Calculated properties

| Formula | Symmetry | Case | Theory | Remark | Result |
|---|---|---|---|---|---|
| acid-hydrolysis transition state for the In-O bond of In(OH)$_{2}$(H$_{2}$O)-OIn(OH)$_{2}$(H$_{2}$O) (In$_{2}$O$_{3}$ cluster) with H$_{3}$O⁺ in water | - | 3 further explicit waters, etchant at 1 mol/L, hydrolysis; at this point: In-O breaks | B3LYP-D4/C-PCM | - | In-O distance (bond to the leaving group) 2.954 Å; magnitude of the imaginary frequency 79 cm-1 |
| hexagonal Si$_{3}$Ti$_{5}$ | #193 | Nb impurity, element-rich limits at μ$_{i}$ = μ$_{i}$(pure element) or where a vacancy formation energy reaches zero, other compounds neglected | r2SCAN | this method missed its lab check | equilibrium activation energy of diffusion by Ti vacancies, from its most stable site (Ti-rich) 6.01 eV; equilibrium activation energy of diffusion by Ti vacancies, from its most stable site (Si-rich) 4.71 eV |
| CH3C(C)NC adsorbed on Al/Co-terminated CoAl(110) precovered with 2.2 I per nm² | - | 0.91 nm² cell | rev-vdW-DF2 | - | net Bader charge on the adsorbate -1.66 e; work function change on adsorption -0.19 eV; highest harmonic wavenumber of the adsorbate 3035 cm-1 |
| Si | - | calcium in an interstitial position, charge 0, spin 1, about C3v symmetry, nucleus: Si with 4 Si at 2.35 to 2.36 Å, 5.99 Å from the atom with the most spin, mean of 3 alike | DD-PBE0 on HSE06 geometries | probably depends on the cell's size; rough, as it's sensitive to the k-mesh; the isotropic part lacks core polarization | isotropic ²⁹Si hyperfine coupling a -12.4 MHz; axial ²⁹Si hyperfine coupling b (A∥ = a + 2b) -0.10 MHz |
| polar orthorhombic (Pca21) Hf0.5Zr0.5O2 with Al on 6.25% of the cation sites and W on 3.12% of the cation sites | - | stress-free, one quasi-random Zr15Hf14Al2WO64 cell, lowest unconstrained path found for polarization reversal in 32 formula units | r²SCAN+rVV10 | the saddle is unconfirmed | volume per cation site (at the transition state) 33.65 Å³; theoretical band gap (at the transition state) 3.13 eV |
| SiH$_{2}$SiH$_{2}$(ads) → 2 SiH$_{2}$(ads) on Mo$_{3}$Si(110) (Si-terminated) with a preadsorbed O coverage of 5.9 nm⁻² | - | slab cell with a surface area of 1.35 nm² | harmonic transition-state theory on RPBE//rev-vdW-DF2 | an adsorbate has partly split; the saddle has no imaginary mode on a rigid slab; the layer rearranges into a higher form than its reference, and a lower one may exist | log10 of the forward rate constant in s⁻¹ (200 °C) 8.6; log10 of the forward rate constant in s⁻¹ (300 °C) 9.3; log10 of the forward rate constant in s⁻¹ (400 °C) 9.8 |
| dissociation of adsorbed SiHCl$_{3}$ into SiHCl$_{2}$* and Cl* on Si-terminated MoSi$_{2}$(112) (tetragonal phase) bearing 1.8 C$_{6}$H$_{6}$ per nm² | - | slab cell with a surface area of 1.65 nm² | r²SCAN+rVV10//rev-vdW-DF2 | the same calculation in rev-vdW-DF2 missed its lab check on clean surfaces' barriers; an adsorbed state may be short-lived; a lower path may have been missed; the saddle is mainly another motion than the bond's breaking | reverse activation barrier from the separately adsorbed products 1.59 eV |
| splitting of a free ZrCl$_{4}$(CO) molecule into neutral ZrCl$_{3}$(CO) and Cl fragments | - | - | CCSD(T)//ωB97X-D3(BJ) | not checked against measurements | bond dissociation energy at 0 K 4.61 eV |
| gaseous Ni(OH)(dmap) | - | name: (1-dimethylamino-2-propoxo)(hydroxo)nickel | ωB97M-V//ωB97X-D3(BJ) | - | Ni 3d share of the extra electron's orbital in the relaxed anion 90 %; O 2p share of the extra electron's orbital in the relaxed anion 8 %; root-mean-square radius of the extra electron's orbital in the relaxed anion 1.0 Å |
| Ir(acac)(CO)2 adsorbed on Ir(211) precovered with 5.5 H per nm² | - | 1.82 nm² cell, acac: acetylacetonate | rev-vdW-DF2 | an adsorbed state may be short-lived | net Bader charge on the adsorbate -0.17 e; work function change on adsorption -0.70 eV; highest harmonic wavenumber of the adsorbate 3064 cm-1 |
| fluorinated monoclinic HfO$_{2}$(001) (7.6 bridging F per nm²) after a further 0.9 replacements per nm² of O by 2 F | - | recoil ejection of HfF3 from the surface, single trajectory, E$_{recoil}$ = 23.94 eV, HfF$_{3}$ with its bridging ligands kicked collectively along the outward normal, 4 Hf–O + 3 F–Hf bonds to the surface, Hf depth 2.30 Å below the top atom, cell area 1.06 nm², 0 K | r²SCAN molecular dynamics | may be off, as the trajectory didn't conserve energy well | gain in potential energy (at 276.93 fs) 16.61 eV |
| intermediate in the aqueous oxidation of Si(GeH$_{3}$)(OH)$_{2}$-GeH$_{3}$ (a cluster model of SiGe) by HO$_{2}$⁻ at the Si-Ge bond | - | 1 further explicit water, etchant at 1 mol/L, multistep oxidation; at this point: adduct | B3LYP-D4/C-PCM | - | Si-Ge distance (bond to the leaving group) 2.445 Å |
| monoclinic O$_{2}$Zr | - | magnesium replacing zirconium neighboring silicon replacing zirconium, charge -2, atom: Si with 4 O at 1.64 to 1.73 Å and 1 Mg at 2.87 Å, part of the defect | HSE06 ΔSCF on r²SCAN geometries | such values missed their lab check; the frozen core may make Si's shifts 10 to 20% too large | core-level Si 2p binding-energy shift (relative to Si on Zr's site at charge 0) -0.70 eV |
| sapphire (Al$_{2}$O$_{3}$) | - | silicon replacing aluminum neighboring zirconium replacing aluminum, charge +1, spin 1/2, about C1 symmetry, nucleus: Zr with 6 O at 1.99 to 2.19 Å, part of the defect and with the most spin | HSE06 | hardly checked against measurements for such a metal; this charge is never the stable one; much of the isotropic part may be the PAW potential's error; the isotropic part is numerically unsure by about 3 MHz; the orbital term is left out, and may be large; the isotropic part lacks core polarization | principal ⁹¹Zr hyperfine value (smallest in size) 105 MHz; principal ⁹¹Zr hyperfine value (middle in size) 111 MHz; principal ⁹¹Zr hyperfine value (largest in size) 189 MHz |
| diamond(100)-(2×1), with one H on each dimer atom | - | recoil ejection of CH from the surface, kick along the outward normal to the group CH as a whole, which has 3 C-C bonds to the surface and whose C lies 1.01 Å below the highest atom, 1.01 nm² cell at 0 K | PBEsol on r²SCAN geometries | the same calculation in r2SCAN missed its lab check on differences between elements' cohesive energies | frozen-atom removal energy (to take neutral CH far away with every atom frozen) 12.37 eV |
| non-crystalline HfAl$_{2}$O$_{5}$ | - | one Ar atom, site of lowest insertion energy in one supercell, nearest atom of the unperturbed glass 0.64 Å from its center, tightest contact Ar–Al 2.63 Å, thermal motion neglected | r²SCAN+rVV10 | a learned potential made the glass; bonds of the glass change | harmonic wavenumber of the guest with the glass held still (highest mode) 260 cm-1; harmonic wavenumber of the guest with the glass held still (2nd highest mode) 160 cm-1; harmonic wavenumber of the guest with the glass held still (3rd highest mode) 120 cm-1 |
| Sn(OH)$_{3}$–OSn(OH)$_{3}$ + H$_{3}$O⁺(aq) (Sn–O acid hydrolysis, SnO$_{2}$ cluster model) | - | 3 extra explicit H2O, [etchant] = 1 M, hydrolysis pathway | PBE0-D3(BJ)/SMD//B3LYP-D4 | this method missed its lab check; the metal has fewer neighbors than in many solids, so may react far more easily than its film; the metal may hold too few waters; ωB97M-V's barriers on metals are below measured ones; forms with a further bridge, which can be much lower, were left out | Gibbs energy barrier at 25 °C (largest rise from the reactants or any minimum reached first) 40.8 kJ/mol; log10 of the Eyring rate per bond in s⁻¹ (25 °C, 1 mol/L of etchant) 5.6 |
| OZn | - | silver replacing zinc neighboring tin replacing zinc, most stable geometry for each charge state | HSE06 | not checked against measurements | change in formation energy at a hydrostatic volume change of -1.5% (charge +1, Fermi level at the valence band top) 251 meV; change in formation energy at a hydrostatic volume change of +1.5% (charge +1, Fermi level at the valence band top) -248 meV; change in formation energy at -2% biaxial strain in the (001) plane (charge +1, Fermi level at the valence band top) 520 meV; change in formation energy at +2% biaxial strain in the (001) plane (charge +1, Fermi level at the valence band top) -527 meV; change in formation energy at -1% strain under uniaxial stress along [100] in the most favourable orientation (charge +1, Fermi level at the valence band top) 84 meV; change in formation energy at +1% strain under uniaxial stress along [100] in the most favourable orientation (charge +1, Fermi level at the valence band top) -70 meV |
| hydroxylated anatase TiO2(001), with 4.7 terminal OH per nm² | - | N atom (bonded to 2 C and Hf, and to Ti of the surface; one of 2 alike) of intact adsorbed Hf(NMe2)4, coverage 0.78 per nm² | PBEsol ΔSCF on r²SCAN+rVV10 geometries | not checked against measurements; the real surface's full reconstruction is left out; at best metastable, as a reacted form is lower | core-level N 1s binding-energy shift (relative to N bonded to 2 C and Hf in gaseous Hf(NMe2)4) 0.32 eV |
| amorphous indium gallium oxide with an atomic In:Ga ratio of 1:2 | - | In atom (bonded to 6 O; 3.57 Å from the defect) at an O vacancy holding one H (charge +1; as H on metal; the missing O was bonded to 2 Ga; nearest metals Ga at 1.8 Å, Ga at 2.0 Å, Ga at 2.7 Å, In at 3.3 Å and In at 3.6 Å) | LAK on r²SCAN geometries | such values missed their lab check, which had only other elements; a learned potential made the glass | quadrupole coupling C_Q of ¹¹⁵In 222 MHz |
| rutile SnO2 | P42/mnm | Os on Sn's site, charge +1, spin 3/2, about D2h symmetry, nucleus: O with 3 Sn at 2.05 to 2.08 Å, 3.79 Å from the atom with the most spin, mean of 4 alike | HSE06 | - | principal ¹⁷O hyperfine value (smallest in size) -2.24 MHz; principal ¹⁷O hyperfine value (middle in size) -2.65 MHz; principal ¹⁷O hyperfine value (largest in size) -3.98 MHz; core-polarization part of the isotropic ¹⁷O hyperfine coupling 0.50 MHz |
| the aqueous cleavage of the Ta-N bond of TaO(OH)2-NHTaO(OH)2 (a cluster model of the oxidised surface of a nitride of Ta) by H3PO4 | - | 3 further explicit waters, etchant at 1 mol/L, an alternative to the lowest path found, a path on which the metal first binds the new group | PBE0-D3(BJ)/SMD//B3LYP-D4 | this method missed its lab check; the metal has fewer neighbors than in many solids, so may react far more easily than its film; the metal may hold too few waters; ωB97M-V's barriers on metals are below measured ones; forms with a further bridge, which can be much lower, were left out | Gibbs energy barrier at 25 °C (largest rise from the reactants or any minimum reached first) 57.1 kJ/mol |
| AlN | - | platinum replacing aluminum, net spin moment: 3 μB for charge 0, 2 μB for charge -1 | r2SCAN | such values missed their lab check | emission width at 0 K (electron capture at charge 0) 0.40 eV; emission width at 0 K (hole capture at charge -1) 0.42 eV |
| rock-salt PbSe | Fm-3m | Pt on Pb's site, with the pure elements as reservoirs | HSE06 | a hybrid suits this metal reservoir poorly; not checked against measurements | formation energy with Fermi level in mid gap 1.73 eV; most stable charge with Fermi level in mid gap 0.00 e; formation energy with Fermi level at valence band top (charge 0) 1.73 eV |